MgCd₂Zn₅O₈ (space group Pm), neutral Cd-on-Zn antisite defect (CdZn) (site 5 of 5), 32-atom supercell, referenced to the pure elements by DFT (r2SCAN) → defect formation enthalpy ΔHf 1.0 eV
Ba9In4 (space group P-1), neutral Ba vacancy (3-fold site), 26-atom cell, In-rich by r2SCAN+SOC (remark: doubtful: it includes the strain energy of another functional's geometry) → defect formation enthalpy ΔHf 0.6 eV
Ga₃AlPAs₃ (space group Pmm2), neutral Ga-on-P antisite defect (GaP), 32-atom supercell, referenced to the pure elements by SevenNet-l3i5 (machine-learned potential) → defect formation enthalpy ΔHf 2.1 eV
Sn3Ge5Si4 (space group Cm), neutral Ge vacancy (site 3 of 5), 36-atom cell, from the pure elements by DFT (r2SCAN) (remark: doubtful) → defect formation enthalpy ΔHf 1.9 eV
Y6NiSb2 (space group P-62m), neutral Y vacancy (11-fold site), 27-atom cell, from the pure elements by MACE-MPA-0 (machine-learned potential) → defect formation enthalpy ΔHf 1.8 eV
ScFe2CP (space group Cmcm), neutral Fe-on-P antisite, 30-atom cell, from the pure elements by MS-PBEl (remark: doubtful: it includes the strain energy of another functional's geometry) → defect formation enthalpy ΔHf 3.4 eV
CdAl₂SnO₆ (space group P3̄m1), neutral vacancy on the O sublattice (VO) (next to 1 Al), 30-atom supercell, referenced to the pure elements by SevenNet-l3i5+D3(BJ) (machine-learned potential) → defect formation enthalpy ΔHf 2.2 eV
Fe3PtPd2 (space group Cmmm), neutral Pt vacancy, 36-atom cell, from the pure elements by DFT (r2SCAN) (remark: doubtful: it includes the strain energy of another functional's geometry) → defect formation enthalpy ΔHf 2.2 eV
Ba₂TaO₄ (space group I4/mmm), neutral vacancy on the O sublattice (VO) (next to 1 Ta), 35-atom supercell, referenced to the pure elements by DFT-PBEsol → defect formation enthalpy ΔHf 6.3 eV
Cs₂As₃ (space group Fmmm), neutral native Cs interstitial (Csᵢ), 30-site supercell, μ_Cs at the Cs-rich limit by DFT (r2SCAN) → defect formation enthalpy ΔHf 0.5 eV
Sr2Zn3Ga4Si (space group P-4m2), neutral Si interstitial, 30-atom cell, from the pure elements by hybrid DFT (HSE06) (remark: doubtful: it includes the strain energy of another functional's geometry) → defect formation enthalpy ΔHf 2.5 eV
ordered Hg₀.₅Zn₀.₅Se (space group Pmn2₁), neutral vacancy on the Se sublattice (VSe) (next to 1 Hg and 3 Zn), 32-atom supercell, referenced to the pure elements by hybrid DFT (HSE06) → defect formation enthalpy ΔHf 2.2 eV